Calculated properties

Q: What does CCSD(T)//ωB97X-D3(BJ) give for the gas-phase dissociative ionization e⁻ + c-C3F6 → C3F5 (SMILES F[C]1C(F)(F)C1(F)F) + F⁺ + 2 e⁻ (parent molecule: hexafluorocyclopropane)?
A: The thermochemical threshold energy at 0 K is 22.32 eV.

Q: What does PBEsol ΔSCF on r²SCAN+rVV10 geometries give for a C atom (bonded to H and 2 C, and to Ru of the surface; one of 2 alike) of intact adsorbed CoCp2 on bare RuAl(110) (coverage 1.00 per nm²) (remark: its lab check passed, but had no case like this; partly dissociated, with a bond stretched by over 18%; at best metastable, as a reacted form is lower)?
A: The core-level C 1s binding energy (from the Fermi level, calibrated to one measured line) is 284.08 eV.

Q: What does ωB97M-V//ωB97X-D3(BJ) give for gaseous Mo(CO)5(OH2) (name: aquapentacarbonylmolybdenum) (remark: not checked against measurements; far from the other functionals)?
A: The vertical ionization energy is 7.60 eV and the adiabatic ionization energy is 7.15 eV.

Task: estimate the DD-RSH-CAM result for a Hf-on-Ga substitution in zinc-blende gallium antimonide (F-43m) (remark: an unsure finite-size correction; spin-orbit coupling matters here, and is left out; less sure for a partly filled d or f shell; a charge may not be stable; this method missed its lab check).
Answer: transition level above valence band (+1/0) 0.55 eV, transition level below conduction band (+1/0) 0.47 eV, transition level above valence band (0/-1) 0.78 eV and transition level below conduction band (0/-1) 0.23 eV

Q: What does HSE06 on r²SCAN geometries give for a Ga atom (bonded to 4 O at 1.80 to 1.85 Å) in amorphous In-Ga-Zn oxide (In:Ga:Zn = 1:3:2) (defect-free, quenched sample 7) (remark: such values missed their lab check; a learned potential made the glass)?
A: The quadrupole coupling C_Q of ⁷¹Ga is -9.4 MHz.

Q: What does HISS give for N_O in a-InGaZnO₄ (cooling rate 3 K/ps) (where the host O had bonds of 1.82 Å to Ga, 1.91 Å to Zn and 2.07 Å to In) (remark: a learned potential made the glass; not checked against measurements, and a related check on crystals missed; one site in one model)?
A: The transition level below conduction band (+1/-1) is 1.10 eV and the transition level above valence band (+1/-1) is 2.40 eV.

Q: What does ωB97M-V//r²SCAN+rVV10 give for PH₃/Si(100)-(2×1)-H (one H bonded to each dimer atom) (associative (non-dissociative) adsorption at 0.85 nm⁻²) (remark: not checked against measurements)?
A: The adsorption energy (negative if bound) is -0.29 eV.

Q: What does r²SCAN+rVV10 on r²SCAN geometries give for an extra Al atom in amorphous La2Si2O7 (mean over cells' lowest sites) (remark: not checked against measurements; a learned potential made the glass)?
A: The transition level above valence band (+3/+1) is 3.58 eV.

Q: What does r²SCAN on r²SCAN+rVV10 geometries give for a free-standing (001) film of 6 cation layers cut from polar orthorhombic (Pca21) Hf0.5Zr0.5O2 (polar axis c, Hf and Zr in alternate planes, 1×2 cell, with 2 × (OH⁻ added on the positive face and H⁺ added on the negative face), doped with 2 Y for Hf and 1 O vacancy per 53 Å² cell, dopants in the outermost cation layer at the polarization's negative face) (remark: not checked against measurements; sensitive to the arrangement of H)?
A: The change on doping in the vacuum-level step (polarization's positive face minus polarization's negative face) is -0.77 eV.

Q: What does HSE06-D3(BJ)//r²SCAN+rVV10 give for the reaction SiH3CH3(g) → SiH2CH3* + H* (dissociative adsorption) at two bonded surface atoms (bare Ge and bare Ge) on otherwise H-covered Ge(110) (1.36 nm² cell) (remark: not checked against measurements)?
A: The adsorption energy before reaction (negative if bound) is -0.55 eV and the reaction energy (from the separated reactants to the product) is -1.82 eV.

Task: estimate the r²SCAN result for a Zn atom (bonded to 4 O; 2.59 Å from the defect) at interstitial H (charge -1; as H on metal; nearest metals Zn at 1.6 Å, Zn at 1.9 Å, Zn at 2.6 Å, Ga at 2.8 Å and Zn at 3.2 Å) in amorphous multicomponent oxide with In, Ga and Zn cations in a mole ratio of 1:1:2 (remark: not checked against measurements; a learned potential made the glass; usually not the lowest form at this charge; without the cell's charged background, about 0.2 eV higher per unit of positive charge; with the core hole its sign may differ).
Answer: initial-state Zn 1s binding-energy shift (relative to its element's mean in the defect-free film) 0.07 eV and initial-state Zn 1s binding-energy shift (relative to the same atom without the defect) -0.02 eV

Q: What does r²SCAN+rVV10 give for a C atom (bonded to 3 H and N; one of 6 alike) of intact adsorbed HfCp(NMe2)3 on pristine CoSi₂(111) terminated by a complete Si–Co–Si triple layer (surface coverage 0.91 nm⁻²)?
A: The bond length C-H is 1.09 Å, the bond length C-N is 1.48 Å and the height above the adsorbate-free surface's top heavy atom is 2.5 Å.

Q: What does ωB97M-V//r²SCAN+rVV10 give for the etch reaction MgO(s) + 2 H(Me2amd)(g) → Mg(Me2amd)2(g) + H2O(g) (Me2amd = N,N'-dimethylacetamidinate) of solid MgO (Fm-3m) (remark: only r2SCAN+rVV10 has a lab check's verdict)?
A: The overall reaction energy per atom removed is 2.12 eV.

Q: What does r²SCAN give for the (110) APB in InSb (indium(III) antimonide) (F-43m) (after in-plane rigid-body translation from the ideal structure, 3% tensile strain normal to the plane, including work against the constant stress) (remark: not checked against measurements)?
A: The fault energy is 215 mJ/m².

Q: What does rev-vdW-DF2 give for CH₃C(O)NCH₂* + O* -> CH₃C(O)NCH* + OH* on Ni (111)?
A: The C-H distance in the transition state (breaking bond) is 1.42 Å, the H-O distance in the transition state (forming bond) is 1.27 Å, the magnitude of the transition state's imaginary frequency (rigid slab) is 1573 cm-1, the net Bader charge on the adsorbate in the transition state is -1.31 e and the zero-point correction to the forward barrier is -0.17 eV.

Q: What does ωB97M-V//ωB97X-D3(BJ) give for gaseous Cu(OH)2 (name: dihydroxocopper) (remark: not checked against measurements)?
A: The adiabatic ionization energy is 10.26 eV.